Q: What does r2SCAN give for Al2AuMn in #123 (remark: metallic, and in good metals electrons carry most of the heat)?
A: The B/G is 1.97, the longitudinal sound velocity is 4.87 km s⁻¹, the v_t is 2.68 km s⁻¹, the v_m is 2.98 km s⁻¹, the Θ_D is 361 K and the minimum lattice thermal conductivity is 0.94 W/(m·K).

Task: estimate the r2SCAN result for AlO4V in #186.
Answer: m* of holes parallel to the (001) plane 2.6 m0 and c-axis hole effective mass 2.2 m0